First-principles data

optB88-vdW//rev-vdW-DF2 run on reaction 1/2 [Cu(iPr-amd)]2(g) + 7/2 [AlH(CH3)2]2(g) → CuAl2(s) + Al(iPr-amd)(CH3)2(g) + 4 Al(CH3)3(g) + 7/2 H2(g), iPr-amd: N,N'-diisopropylacetamidinate (remark: this method missed its lab check, putting depositions too far uphill) finished: electronic energy of reaction = 0.14 eV, thermodynamic driving force as ΔG of reaction at 200 °C, each gas at 1 bar = -3.15 eV, thermodynamic driving force as ΔG of reaction at 300 °C, each gas at 1 bar = -3.78 eV, thermodynamic driving force as ΔG of reaction at 400 °C, each gas at 1 bar = -4.42 eV
RPBE run on intergranular diffusion of phosphorus along the Σ5(210)[001] symmetrical tilt boundary of bcc molybdenum (remark: the same calculation in r2SCAN missed its lab check) finished: substitutional P energy relative to the most stable P site there = 0.00 eV, excess energy of the P_Mo–V_Mo defect complex over the most favorable P state there = 1.34 eV
HSE06 at r2SCAN's lattice run on hafnium oxide (HfO₂) [Pca2₁], Si-N pair (Si_{Hf}–N_{O}), charge -1, at a 4-fold site of O, C1 symmetry, local vibrational mode: the highest of 3 (remark: its lab check passed, but had no case like this; the structure may be metastable in r2SCAN) finished: mode frequency (harmonic) = 888 cm⁻¹
HISS run on rhombohedral perovskite lanthanum aluminate, N at the O position, total magnetization (μB): 1 for q = +4, 0 for q = +3 (remark: it has rearranged away from the named sites; this method missed its lab check) finished: (4+/3+) level relative to the valence band maximum = 0.96 eV, (4+/3+) level's depth below the conduction band minimum = 5.20 eV
LAK on r2SCAN geometries run on amorphous In-Ga-Zn oxide (In:Ga:Zn = 5:1:3), O atom (bonded to 2 In and 2 Zn; 2.68 Å from the defect) at an O vacancy holding one H (charge -1; as H on metal; the missing O was bonded to 1 In, 1 Ga and 1 Zn; nearest metals Zn at 1.5 Å, In at 2.1 Å, Ga at 2.5 Å, Zn at 3.3 Å and Zn at 3.4 Å) (remark: such values missed their lab check; a learned potential made the glass; it may ionize in a larger cell; metals trap two of the electrons, and in HSE06 such forms are almost never as stable as charge +1) finished: ¹⁷O quadrupole coupling C_Q (eQV_zz/h) = 2.46 MHz
LAK on r2SCAN geometries run on wurtzite CdS (P63mc) with Ga on 2.78% of the Cd sites (5.5×10²⁰ cm⁻³), periodic array of neutral dopants, at the undoped r2SCAN+rVV10 lattice, no spin-orbit coupling (remark: not checked against measurements) finished: Fermi energy above the conduction band edge for jellium doping of the pure host to the same electron density = 0.887 eV
rev-vdW-DF2 run on C diffusion in bulk Ru (remark: the same calculation in r2SCAN missed its lab check) finished: Ea (diffusion, incl. any defect formation) = 1.46 eV
transition-state theory with Eckart tunneling on ωB97M-V//ωB97X-D3(BJ) run on gas-phase addition WOF4 + SiCl(CH3)3 → W(Si(CH3)3(O))ClF4 (remark: not checked against measurements; may be far slower at low pressure) finished: log10 of the high-pressure-limit rate constant (cm³ molecule⁻¹ s⁻¹) at 100 °C = -27.1, log10 of the high-pressure-limit rate constant (cm³ molecule⁻¹ s⁻¹) at 200 °C = -24.6, log10 of the high-pressure-limit rate constant (cm³ molecule⁻¹ s⁻¹) at 300 °C = -23.0, log10 of the high-pressure-limit rate constant (cm³ molecule⁻¹ s⁻¹) at 400 °C = -21.8